Simulation summary

Q: What does r2SCAN+D3(BJ) give for an isolated sheet of δ-gallium monoselenide (1 layer thick)?
A: The electron affinity is 3.50 eV.
As measured, GaSe (phase not stated) has an electron affinity of 3.35 eV.

Q: What does HSE06 give for a sheet of CdMnCl4 in P2/m (2 layers)?
A: The maximum site-projected spin moment is 4.578 μ_B.

Q: What does PBE give for a neutral vacant Sb site in cobalt triantimonide skutterudite (supercell of 32 atoms, under cobalt-rich conditions)?
A: The formation energy E_f is 2.52 eV.

Q: What does PBEsol give for ordered Hf0.25Zr0.75O2 (010) in Immm, #71 (film 6.9 angstroms in thickness)?
A: The electron affinity is 3.65 eV.

Q: What does SevenNet-0 (machine-learned potential) give for TiCoNiSi2 in I-4m2, #119?
A: The volume per atom is 12.9 Å3/atom.

Q: What does PBE give for FeB-type titanium monosilicide in Pnma, #62?
A: The volume per atom is 14.9 Å3/atom.

Q: What does r2SCAN give for a (110) slab of Co (cobalt metal) in Fm-3m, #225 (film 7.5 angstroms in thickness)?
A: The near-Fermi-level density of states (DOS, window half-width ≈ 0.2 eV) is 0.934 states/eV per atom, the spin polarization near the Fermi level is -64.43 % and the maximum site-projected spin moment is 2.053 μ_B.

Task: estimate the HSEsol result for an isolated sheet of ordered Sb2Se0.5Te2.5 in P2/m, #10 (1 layer thick).
Answer: theoretical energy band gap 0.90 eV

Q: What does PBE give for an isolated sheet of Hf2SnS6?
A: The ionization potential is 6.49 eV.

Task: estimate the LDA result for a neutral C vacancy (site 5 of 6) in SnSi7C6Ge2 in Pm (32-atom cell).
Answer: near-Fermi-level density of states (DOS, window half-width ≈ 0.4 eV) 0.113 states/eV per atom

Task: estimate the PBEsol result for the (001) surface of W3Ge2Si4 in C2/m (13.5 Å film).
Answer: WF 4.16 eV

Task: estimate the AM05 result for NiPt (11-20) in P-6m2, #187 (film 6.7 angstroms in thickness).
Answer: total magnetic moment per atom 0.52 Bohr magnetons per atom

Q: What does PBEsol give for the (010) surface of FeNiB2 in Pmc21 (7.8 Å film) (remark: doubtful)?
A: The WF is 5.26 eV.

Q: What does HSE06@PBE give for Cs3P2BrCl8 in C2/m, #12?
A: The theoretical energy band gap is 2.86 eV.

Q: What does r2SCAN+D3(BJ) give for LiAlSi in P4/nmm (remark: doubtful: it includes the strain energy of another functional's geometry)?
A: The heat of formation is -0.18 eV atom⁻¹.

Q: What does PBEsol give for ordered Hf0.5Zr0.5 (11-20) in P-6m2, #187 (film 6.3 angstroms in thickness) (remark: doubtful)?
A: The near-Fermi-level density of states (DOS, window half-width ≈ 0.2 eV) is 1.107 states/eV per atom.

Task: estimate the PBE result for RbCu4S3 in P4/mmm, #123 (remark: doubtful).
Answer: near-Fermi-level density of states (DOS, window half-width ≈ 0.4 eV) 0.445 states/eV per atom

Task: estimate the PBE+D3(BJ) result for an I substitutional on Se in ordered InSe0.5S0.5 in R3m, #160 (1-in-7 replacement) (remark: doubtful).
Answer: total spin magnetic moment of the cell 0.019 μ_B and maximum site-projected spin moment 0.001 μ_B

Task: estimate the MACE-MPA-0+D3(BJ) (machine-learned potential) result for Y3LuO6 in R3, #146.
Answer: transverse wave speed c_T in a polycrystalline solid 3.218 km s⁻¹ and Debye temperature (elastic) 441.0 K

Q: What does PBE give for CoNiB2 (010) in Amm2, #38 (film 5.7 angstroms in thickness)?
A: The WF is 4.84 eV.

Q: What does MACE-MPA-0 (machine-learned potential) give for HfZr2N3 in Pmmn, #59?
A: The heat of formation is -1.77 eV atom⁻¹.

Q: What does PBEsol give for ordered PtS0.25Se1.75 in Pm, #6?
A: The near-Fermi-level density of states (DOS, window half-width ≈ 0.4 eV) is 0.244 states/eV per atom.

Task: estimate the RPBE result for MoFeAl (100) in I4mm, #107 (film 7.1 angstroms in thickness) (remark: doubtful).
Answer: WF 3.82 eV

Task: estimate the r2SCAN result for Pb2TeS in P4/mmm.
Answer: Hill-averaged shear modulus G_H 28.28 GPa, Young's modulus E in the Hill approximation 71.33 GPa, mixing enthalpy with respect to Fm-3m PbS and Fm-3m PbTe 93.46 meV/atom, polycrystalline Poisson's ratio ν (Hill average) 0.261, longitudinal wave speed c_L in a polycrystal 3.370 km s⁻¹ and transverse wave speed c_T in a polycrystalline solid 1.915 km s⁻¹

Task: estimate the PBE result for an isolated sheet of CdTeMoO6 in P-421m, #113 (1 layer thick).
Answer: ionization potential 8.00 eV

Task: estimate the PBEsol result for TbYZr2Ru4Cu4 in P3m1.
Answer: total magnetic moment per atom 0.48 Bohr magnetons per atom

Task: estimate the PBEsol result for LiMnAs (100) in P4/nmm, #129 (film 7.6 angstroms in thickness) (remark: not the ground state).
Answer: WF 3.32 eV

Q: What does r2SCAN+D3(BJ) give for a N substitutional on S (site 1 of 4) in TaMo3S8 in P-6m2, #187 (N doping level: 3.12%)?
A: The near-Fermi-level density of states (DOS, window half-width ≈ 0.4 eV) is 0.169 states/eV per atom.

Task: estimate the PBE result for ordered In0.25Al0.25Ga0.5P (010) in Cm, #8 (film 7.9 angstroms in thickness).
Answer: ionization potential 5.54 eV

Task: estimate the PBEsol result for ordered ZnS0.5Te0.5 in R3m, #160.
Answer: volume per atom 23.5 Å3/atom

Q: What does PBEsol give for HfSnS4 in Pc?
A: The theoretical lowest direct bandgap is 0.409 eV.

Q: What does PBEsol give for Ca3Ag3P2As in P-62m?
A: The volume per atom is 19.7 Å3/atom.